With HSE06, we obtain for H_i near the Al₂O₃/Al₀.₂₅Ga₀.₇₅N(0001) interface (interface 2: Al₂O₃ on the (0001̄) N-terminated face of Al₀.₂₅Ga₀.₇₅N, site 0.9 Å into the Al₀.₂₅Ga₀.₇₅N, bonded to 1 N at q = +1, to 2 Al at q = -1) (remark: one site in one model; one charge is only metastable; the H stays a proton, with its electrons on the stack's own atoms; this method missed its lab check; includes rebonding) a vertical transition level relative to the valence band maximum of Al₀.₂₅Ga₀.₇₅N, q = 0 → +1 of 2.64 eV, a relaxation energy after the vertical transition from charge 0 to +1 of 2.09 eV and a mass-weighted distortion ΔQ (+1/0) of 6.1 amu^½ Å.